Computed values

K2SeBr2F4 [I4/mmm] was studied in r2SCAN, where its energy of formation equals -1.87 eV per atom.